With r2SCAN, we obtain for SrPt2CuSi2 (No. 164) a lattice parameter a of 4.159 Å and a lattice parameter c of 7.281 Å. Calculations on Ca4BiTe2Br (No. 66) with r2SCAN+D4 yield a harmonic mean of the directional hole effective masses of 0.320 m_e and a median energy of optical excitations of 4.583 eV. With HISS, we obtain for SrAsH(110) (No. 11) (12.6 Å film) an ionisation energy of 4.22 eV. Calculations on KInS(001) (No. 63) (12.0 Å film) with LDA (remark: doubtful: it includes the strain energy of another functional's geometry) yield a surface energy γ of 0.31 J/m2.